Simulation summary

With r²SCAN, we obtain for zinc-blende GaP (F-43m) (+0.5% biaxial strain in the (001) plane) an electron effective mass of 0.33 m₀. In the lab, GaP (F-43m) shows an electron mass of 0.25 m_e (n-type, cyclotron mass, B along [100], pulsed-field cyclotron resonance). With GLLB-SC, we obtain for cubic ZnTe (under an applied pressure of 1 GPa) an electron effective mass of 0.11 m₀. As measured, ZnTe (F-43m) at ambient pressure has an electron mass of 0.12 m_e (weighted average over directions). Calculations on 3C-SiC (F-43m, no. 216) (-3.6% equibiaxial strain in (001), other strain components zero) with DFT-LDA yield an electron effective mass of 0.29 m₀. Experimentally, unstrained SiC (zincblende, F-43m) has an electron mass of 0.31 m_e. Calculations on B3 ZnO (uniaxial strain ε = +2.4% along [110]) with r²SCAN yield an electron effective mass of 0.18 m₀. Measurements on unstrained ZnO (phase not stated) find an electron mass of 0.24 m_e (single crystal, bare mass, above LO phonon frequency, Faraday effect).